Simulation summary

Compound	Case	Method	Remark	Result
isolated Mn⁰–Rb⁰ atom pair	lowest electronic state found, relative to the separated-atom limit	scalar-relativistic Hartree-Fock	not checked against measurements	energy relative to the separated atoms at R = 1.2 Å 58.21 eV; energy relative to the separated atoms at R = 1.3 Å 41.00 eV; energy relative to the separated atoms at R = 1.4 Å 29.44 eV; energy relative to the separated atoms at R = 1.5 Å 21.67 eV; energy relative to the separated atoms at R = 1.6 Å 16.28 eV; energy relative to the separated atoms at R = 1.8 Å 9.930 eV
isolated Y⁰–Sb⁰ atom pair	lowest electronic state found, relative to the separated-atom limit	scalar-relativistic CCSD(T)	not checked against measurements	energy relative to the separated atoms at R = 0.9 Å 374.5 eV; energy relative to the separated atoms at R = 1 Å 244.2 eV; energy relative to the separated atoms at R = 1.1 Å 164.4 eV; energy relative to the separated atoms at R = 1.2 Å 112.7 eV; energy relative to the separated atoms at R = 1.3 Å 77.74 eV; energy relative to the separated atoms at R = 1.4 Å 53.35 eV
isolated Li⁰–Sc⁰ atom pair	lowest electronic state found, relative to the separated-atom limit	scalar-relativistic PBE0	not checked against measurements	energy relative to the separated atoms at R = 0.3 Å 681.7 eV; energy relative to the separated atoms at R = 0.35 Å 473.5 eV; energy relative to the separated atoms at R = 0.4 Å 338.3 eV; energy relative to the separated atoms at R = 0.45 Å 248.8 eV; energy relative to the separated atoms at R = 0.5 Å 188.4 eV; energy relative to the separated atoms at R = 0.6 Å 115.9 eV
isolated system of two neutral helium atoms	lowest electronic state found, relative to the separated-atom limit	scalar-relativistic PBE0	the same calculation in r2SCAN missed its lab check on noble gases' repulsion below 80 eV	energy relative to the separated atoms at R = 2 Å 0.047 eV; energy relative to the separated atoms at R = 2.2 Å 0.015 eV
isolated Al⁰–Hg⁰ atom pair	lowest electronic state found, relative to the separated-atom limit	scalar-relativistic PBE0	not checked against measurements	energy relative to the separated atoms at R = 2 Å 1.768 eV; energy relative to the separated atoms at R = 2.2 Å 0.466 eV; energy relative to the separated atoms at R = 2.4 Å -0.087 eV; energy relative to the separated atoms at R = 2.6 Å -0.284 eV
isolated Co⁰–Bi⁰ atom pair	lowest electronic state found, relative to the separated-atom limit	scalar-relativistic MP2	not checked against measurements; lacks spin-orbit coupling, which matters here	energy relative to the separated atoms at R = 1 Å 195.0 eV; energy relative to the separated atoms at R = 1.1 Å 124.3 eV; energy relative to the separated atoms at R = 2.2 Å -0.830 eV
isolated B⁰–I⁰ atom pair	lowest electronic state found, relative to the separated-atom limit	scalar-relativistic r²SCAN	not checked against measurements	energy relative to the separated atoms at R = 0.5 Å 600.3 eV; energy relative to the separated atoms at R = 0.6 Å 350.3 eV; energy relative to the separated atoms at R = 0.7 Å 212.4 eV; energy relative to the separated atoms at R = 0.8 Å 135.1 eV; energy relative to the separated atoms at R = 0.9 Å 89.17 eV; energy relative to the separated atoms at R = 1 Å 59.60 eV
isolated Ne⁰–Pb⁰ atom pair	lowest electronic state found, relative to the separated-atom limit	scalar-relativistic Hartree-Fock	not checked against measurements; lacks spin-orbit coupling, which matters here	energy relative to the separated atoms at R = 1.5 Å 12.59 eV; energy relative to the separated atoms at R = 1.6 Å 8.387 eV; energy relative to the separated atoms at R = 1.8 Å 3.851 eV; energy relative to the separated atoms at R = 2 Å 1.834 eV; energy relative to the separated atoms at R = 2.2 Å 0.895 eV; energy relative to the separated atoms at R = 2.4 Å 0.442 eV
an isolated pair of neutral Be and Ne atoms	lowest electronic state found, relative to the separate atoms	scalar-relativistic Hartree-Fock	not checked against measurements	energy relative to the separated atoms at R = 0.05 Å 8353.0 eV; energy relative to the separated atoms at R = 0.07 Å 5367.0 eV; energy relative to the separated atoms at R = 0.1 Å 3237.3 eV; energy relative to the separated atoms at R = 0.125 Å 2291.2 eV; energy relative to the separated atoms at R = 0.15 Å 1688.4 eV; energy relative to the separated atoms at R = 0.2 Å 995.5 eV
isolated I⁰–Hg⁰ atom pair	lowest electronic state found, relative to the separated-atom limit	scalar-relativistic MP2	not checked against measurements	energy relative to the separated atoms at R = 0.45 Å 6327.6 eV; energy relative to the separated atoms at R = 0.5 Å 4597.6 eV; energy relative to the separated atoms at R = 0.6 Å 2591.6 eV; energy relative to the separated atoms at R = 0.7 Å 1507.7 eV; energy relative to the separated atoms at R = 0.8 Å 914.9 eV; energy relative to the separated atoms at R = 0.9 Å 577.3 eV
isolated Mo⁰–Xe⁰ atom pair	lowest electronic state found, relative to the separated-atom limit	scalar-relativistic ωB97M-V	not checked against measurements	energy relative to the separated atoms at R = 2.4 Å 1.673 eV; energy relative to the separated atoms at R = 2.6 Å 0.814 eV; energy relative to the separated atoms at R = 2.8 Å 0.406 eV; energy relative to the separated atoms at R = 3 Å 0.211 eV; energy relative to the separated atoms at R = 3.25 Å 0.100 eV; energy relative to the separated atoms at R = 3.5 Å 0.053 eV
an isolated pair of neutral Cu and Ru atoms	lowest electronic state found, relative to the separate atoms	scalar-relativistic ωB97M-V	not checked against measurements	energy relative to the separated atoms at R = 0.3 Å 8116.4 eV; energy relative to the separated atoms at R = 0.35 Å 5455.3 eV; energy relative to the separated atoms at R = 0.4 Å 3775.1 eV; energy relative to the separated atoms at R = 0.45 Å 2699.1 eV; energy relative to the separated atoms at R = 0.5 Å 1984.2 eV; energy relative to the separated atoms at R = 0.6 Å 1043.5 eV